DFT results

MoRuCu [I4mm, No. 107] by DFT-r2SCAN -> formation enthalpy 0.16 eV/atom
Ge₅MoRh₄ [P4/mmm, No. 123] by DFT-r2SCAN -> formation enthalpy -0.19 eV/atom
CdHg2Te3 [P-3m1] by DFT-r2SCAN -> formation enthalpy -0.16 eV/atom
Ru₄CoCu₃Al₈ [Amm2, No. 38] by PET-OMat-S (machine-learned potential) -> formation enthalpy -0.52 eV/atom
TiMnPd₆ [P4/mmm, No. 123] by BEEF-vdW -> formation enthalpy -0.44 eV/atom
Ba6MgAu [I4/mmm] by PET-OMat-S (machine-learned potential) -> formation enthalpy -0.16 eV/atom
La3Au2Pb4 [C2/m] by DFT-PBEsol -> formation enthalpy -0.58 eV/atom
NbW₃Se₈ [Pmm2, No. 25] by DFT (LDA) (remark: doubtful: it includes the strain energy of another functional's geometry) -> formation enthalpy -0.67 eV/atom